DFT results

Ti2VRuN4 (P-6m2), in the Ti2ZrRuN4 lattice / HSE03 / mean density of states in a window of roughly ±0.2 eV centred on EF: 0.480 states/eV per atom
NaLaPb2O6 (P4/mmm) / WC / mean density of states in a window of roughly ±0.2 eV centred on EF: 0.216 states/eV per atom
S (I4/mmm), under an applied pressure of 1 GPa / r²SCAN+rVV10 / mean density of states in a window of roughly ±0.2 eV centred on EF: 0.305 states/eV per atom / mean magnitude of the group velocity on the Fermi surface: 9.390 10⁵ m/s
HfZrNbN3 (P3m1), on the lattice of HfTiNbN3 / DFT-r2SCAN / mean density of states in a window of roughly ±0.2 eV centred on EF: 0.306 states/eV per atom
CaPtGa6 (P4/mmm), +1% biaxial strain in the (001) plane / vdW-DF-C09 / mean density of states in a window of roughly ±0.2 eV centred on EF: 0.273 states/eV per atom
TiPtNi2Si4 (Pm), under uniaxial strain of -3% in the [001] direction / LAK / mean density of states in a window of roughly ±0.2 eV centred on EF: 0.497 states/eV per atom
2H-NbSe2, under uniaxial strain of +4.5% in the [1-100] direction / HISS / mean density of states in a window of roughly ±0.2 eV centred on EF: 0.774 states/eV per atom
Al4NP2Sb (Amm2), +3% [010]/[001] shear strain / BEEF-vdW / mean density of states in a window of roughly ±0.2 eV centred on EF: 0.150 states/eV per atom / energy relative to the unstrained structure: 3.213 meV/atom / shearing stress (τ): 1.707 GPa
UFe4C4 (I4/m) / mBEEF / mean density of states in a window of roughly ±0.2 eV centred on EF: 0.582 states/eV per atom / spin polarization near the Fermi level: 38.47 % / largest local spin magnetic moment μ_spin: 1.200 Bohr magnetons
NbPtS2Se2 (Pm) / OFR2 / mean density of states in a window of roughly ±0.2 eV centred on EF: 0.526 states/eV per atom
Ir3Co4Pt (P4mm) / optPBE-vdW / mean density of states in a window of roughly ±0.2 eV centred on EF: 1.391 states/eV per atom / spin polarization near the Fermi level: -15.48 % / largest local spin magnetic moment μ_spin: 1.718 Bohr magnetons
Mn3Fe2Co2 (Fmmm), under uniaxial strain of +2.4% in the [001] direction / DFT-PBEsol / mean density of states in a window of roughly ±0.2 eV centred on EF: 1.550 states/eV per atom / spin polarization near the Fermi level: 10.51 % / largest local spin magnetic moment μ_spin: 2.270 Bohr magnetons / energy relative to the unstrained structure: 5.669 meV/atom / uniaxial stress (tension positive): 7.317 GPa